{"compound": "Ni3Sn-type InNi3", "system": "-2.4% strain applied along the [1-100] axis", "method": "r2SCAN", "lattice constant a [Å]": 5.209, "lattice constant c [Å]": 4.201, "density [g/cm³]": 9.613, "mean distance to the nearest neighbour [Å]": 2.499, "shortest distance from Ni to its first shell of neighbours [Å]": 2.463, "longest distance from Ni to its first shell of neighbours [Å]": 2.876, "experiment": "unstrained InNi3 (Ni3Sn type, P63/mmc): a = 5.32, c = 4.24 Å"}
{"compound": "AsKO3", "space_group": "R-3", "method": "TM", "energy of formation [eV per atom]": -1.58}
{"compound": "cadmium mercury zinc sulfide (CdHgZn2S4)", "space_group": "Cm", "system": "+1.5% strain applied along the [010] axis", "method": "r2SCAN", "lowest optical phonon at the zone centre (negative if imaginary) [cm⁻¹]": 27.67, "mean electronic relative permittivity": 6.100, "long-wavelength refractive index (mean over directions)": 2.470}
{"compound": "intermetallic HfTiZn2", "space_group": "Fm-3m", "method": "rSCAN", "density of states within about 0.2 eV of the Fermi level [states/eV per atom]": 0.324, "mean Fermi velocity [10⁵ m/s]": 2.878}